{"formula": "(101) surface of α-cristobalite SiO2 with 4.9 Q³ silanols per nm²", "case": "reaction O-InEt2* + H2O → O-InEt(OH)* + C2H6 (co-reactant's ligand exchange; following O-H* + InEt3 → O-InEt2* + C2H6; the grafted In is bonded to one O and one OH of the surface), in-plane supercell area of 1.63 nm²", "xc": "r2SCAN+rVV10", "transition-state ν_imag (lower bound) [cm^-1]": 1165}
{"formula": "H-saturated Si(100)-2×1 (two H per dimer, one on each Si)", "case": "reaction Si-H* + GaEt3 → Si-Et* + GaHEt2 (ligand's swap with surface hydrogen), in-plane supercell area of 1.18 nm²", "xc": "r2SCAN+rVV10", "remark": "so low a frequency is only rough", "transition-state ν_imag (lower bound) [cm^-1]": 173}
{"formula": "hydroxylated wurtzite ZnO(10-10), with 3.0 terminal OH, 3.0 bridging OH and 3.0 H2O per nm²", "case": "etch step *Zn + *OH + HF(g) + HF(g) → *Zn-F + HF(g) + H2O(g) (HF turning OH into H2O, with a second HF as the proton's relay), simulation cell of 1.34 nm²", "xc": "r2SCAN+rVV10", "remark": "the saddle covers only a later part of the step; so low a frequency is only rough", "transition-state imaginary frequency ν‡ (lower limit) [cm^-1]": 88}
{"formula": "(111) surface of germanium with every outermost atom terminated by a single hydrogen atom", "case": "etch step (*Ge)GeH(OH)2 + H2O(g) → *GeH + GeH(OH)3(g) (H2O breaking the last Ge-Ge back bond), simulation cell of 1.25 nm²", "xc": "r2SCAN+rVV10", "remark": "so low a frequency is only rough", "transition-state imaginary frequency ν‡ (lower limit) [cm^-1]": 120}
{"formula": "clean GaAs(110) surface", "case": "etch step *GaF + F2(g) → *GaF-F + F (on 1 As), where F is shared with Ga (F2 splitting its F-F bond; once the site has reacted with 1 F2), simulation cell of 1.35 nm²", "xc": "r2SCAN+rVV10", "remark": "the molecule first splits at other atoms; the saddle covers only a later part of the step; so low a frequency is only rough", "transition-state imaginary frequency ν‡ (lower limit) [cm^-1]": 94}